Computed values

baddeleyite-type hafnium oxide, vacancy-Ba pair (V<sub>O</sub>–Ba<sub>Hf</sub>), global-minimum configuration found for each charge state
functional: DFT-HSE06
remark: the supercell may bias an open shell's anisotropy; not checked against measurements
transition level above the valence band top at a hydrostatic volume change of -1.5% (0/-1): 4.718 eV
transition level above the valence band top at a hydrostatic volume change of +1.5% (0/-1): 4.647 eV
transition level above the valence band top at -2% biaxial strain in the (001) plane (0/-1): 4.844 eV
transition level above the valence band top at +2% biaxial strain in the (001) plane (0/-1): 4.578 eV
transition level above the valence band top at -1% strain under uniaxial stress along [100] (0/-1): 4.742 eV
transition level above the valence band top at +1% strain under uniaxial stress along [100] (0/-1): 4.606 eV

3C-silicon carbide in F-43m, No. 216, Si-site Sc, global-minimum configuration found for each charge state
functional: DFT-HSE06
remark: not checked against measurements
transition level above the valence band top at a hydrostatic volume change of -1.5% (0/-1): 0.583 eV
transition level above the valence band top at a hydrostatic volume change of +1.5% (0/-1): 0.552 eV
transition level above the valence band top at -2% biaxial strain in the (001) plane in the most favourable orientation (0/-1): 0.522 eV
transition level above the valence band top at +2% biaxial strain in the (001) plane in the most favourable orientation (0/-1): 0.402 eV
transition level above the valence band top at -1% strain under uniaxial stress along [110] in the most favourable orientation (0/-1): 0.510 eV
transition level above the valence band top at +1% strain under uniaxial stress along [110] in the most favourable orientation (0/-1): 0.522 eV